1. Nb at the [1-100](11-23) STGB in hcp Ru (tilt axis [1-100], boundary plane (11-23)), Ru substitutional site, 2.0 Å off the boundary plane, 1 solute/0.83 nm²: r2SCAN (remark: this method missed its lab check) segregation energy from a substitutional site in bulk Ru (negative if bound) -0.18 eV